{"formula": "TiNb2C3", "sg": "C2/m", "case": "dilute Sn solute", "xc": "r2SCAN", "enthalpy of solution of Sn substituting for C [eV]": 7.07, "C-site substitutional solution enthalpy of Sn at solute saturation [eV]": 7.07, "relaxation volume of Sn on the C site [Å3]": 19.0}